First-principles data

HISS run on InCrO3 (space group R-3), (0001) surface, 9.4 Å film finished: magnetic moment per atom = 0.60 Bohr magnetons per atom
r2SCAN meta-GGA run on Hf3Zr3TiN8 (space group R-3m) finished: lattice parameter along the a axis = 6.339 angstrom, c-axis lattice parameter = 15.62 angstrom
WC run on Nb3Au2 (space group I4/mmm) finished: D(E) averaged from about 0.4 eV below to about 0.4 eV above EF = 0.670 states/eV per atom
GGA-PBEsol run on CaV2O5 (space group P21/m), Br substitutional on O (Br_O) (next to 3 V), 1 of 20 replaced finished: net spin magnetic moment per cell = 1 Bohr magnetons, highest spin moment of any atom = 0.855 Bohr magnetons
BLYP run on (0 1 0) η-AuSn4 surface (space group Ccce), slab thickness = 17.6 Å (remark: doubtful) finished: D(E) averaged from about 0.2 eV below to about 0.2 eV above EF = 0.530 states/eV per atom
HISS run on AlSnO3 (space group P-31m) finished: electron effective mass = 0.40 m_0
HSE06 hybrid DFT run on dreyerite (BiVO4), W substitutional on vanadium (W_V), dopant: W, 12.5% (remark: doubtful) finished: calculated maximum bandgap in the neighbourhood of the Fermi energy = 2.102 eV
HSE06 hybrid DFT run on VRh2Ga (space group P4/mmm), Ru substitutional on Rh (Ru_Rh), 1 of 16 replaced (remark: doubtful: the cells may differ in a second way, such as a distortion that only some of them made, so their differences needn't come from the stated change) finished: ΔE_sub = -0.06 eV
SOGGA run on Y4PdZn2Al (space group R-3m) finished: D(E) averaged from about 0.2 eV below to about 0.2 eV above EF = 0.647 states/eV per atom
BLYP run on 4H-Ge, substitutional Ru atom (RuGe) (site 2 of 2), 1 of 32 replaced finished: calculated energy gap between occupied and unoccupied states = 0.000 eV
DFT-LDA run on TiPt2Zn2 (space group C2/m), (001) surface, 8.8 Å film finished: work function Φ = 4.52 eV
GGA-PBEsol run on (1 0 0) Cs2SnCl2I2 surface (space group I4/mmm), slab thickness = 5.5 Å finished: surface energy per unit area = 0.11 J m-2
r2SCAN meta-GGA run on (0 1 0) MnCu2Zn6 surface (space group C2/m), slab thickness = 7.6 Å (remark: not the ground state) finished: surface energy per unit area = 1.30 J m-2
SevenNet-0+D3(BJ) (machine-learned potential) run on VBr2 (space group P-3m1), neutral Br monovacancy (v_Br), 27-atom simulation cell, V-rich chemical potentials (remark: not the ground state) finished: formation energy = 1.60 eV
SG4 run on Hf4NiSi (space group P4/mcc), Cu substituting for Ni, 1 in 4 finished: D(E) averaged from about 0.4 eV below to about 0.4 eV above EF = 0.949 states/eV per atom
HSE06 hybrid DFT run on (0 0 1) ScBiO3 surface (space group Pnma), slab thickness = 11.1 Å finished: surface energy per unit area = 0.83 J m-2
DFT-LDA run on (1 0 0) Ti2VSi2 surface (space group P4/mbm), slab thickness = 6.4 Å (remark: doubtful: it includes the strain energy of another functional's geometry) finished: surface energy per unit area = 3.03 J m-2
optB86b-vdW run on NaLi2LaP2 (space group P-3m1) (remark: doubtful: it includes the strain energy of another functional's geometry) finished: formation energy per atom = -0.98 eV per atom
GGA-PBEsol run on LuAlH5F (space group I4mm) finished: volume per atom = 13.6 A^3/atom
GGA-PBEsol run on YMn2GeSi, (100) film, about 8 Å thick finished: magnetic moment per atom = 0.80 Bohr magnetons per atom
DFT-LDA run on CdZn4SSe4 (space group I-4m2) finished: electron effective mass = 0.08 m_0
GGA-PBEsol run on Cr3CN (space group Cmcm) (remark: without LO-TO splitting) finished: highest optical phonon frequency at Γ = 682 cm^-1
DFT-LDA run on ZrMnFeP2 (space group I-4m2), Hf substitutional on Zr (HfZr), 1 of 5 replaced finished: D(E) averaged from about 0.4 eV below to about 0.4 eV above EF = 0.632 states/eV per atom
PET-OMat-S (machine-learned potential) run on (1 0 0) MoRh2Co surface (space group I4/mmm), slab thickness = 5.6 Å finished: surface energy per unit area = 2.64 J m-2
r2SCAN meta-GGA run on (1 0 1) Cu2SiSe4 surface (space group I-42m), slab thickness = 18.9 Å finished: mean NN distance = 2.302 angstrom, separation of the film's two opposite outermost atomic planes = 18.10 angstrom, shortest interatomic distance = 2.249 angstrom
DFT-LDA run on Nb3Si5C8 (space group P3m1) finished: D(E) averaged from about 0.4 eV below to about 0.4 eV above EF = 0.354 states/eV per atom
DFT-LDA run on LaYP2 (space group P4/mmm), neutral La vacancy, 32-atom cell finished: D(E) averaged from about 0.4 eV below to about 0.4 eV above EF = 0.348 states/eV per atom
DFT-LDA run on Rb2HgGeSe4 (space group I-4) (remark: doubtful: it includes the strain energy of another functional's geometry) finished: formation energy per atom = -0.66 eV per atom
GGA-PBEsol run on Pd4Te (space group Fdd2), (010) surface, 9.9 Å film finished: mean NN distance = 2.645 angstrom, separation of the film's two opposite outermost atomic planes = 8.851 angstrom, shortest interatomic distance = 2.616 angstrom
r2SCAN meta-GGA run on (1 0 0) CaPdGa2Ge surface (space group I4mm), slab thickness = 6.2 Å finished: work function Φ = 4.01 eV
DFT-LDA run on (1 0 0) SrPd2Ge2 surface (space group I4/mmm), slab thickness = 8.7 Å finished: D(E) averaged from about 0.2 eV below to about 0.2 eV above EF = 0.574 states/eV per atom
r2SCAN-L run on Mg3ZrPt2 (space group Pmc21) (remark: doubtful: it includes the strain energy of another functional's geometry) finished: formation energy per atom = -0.74 eV per atom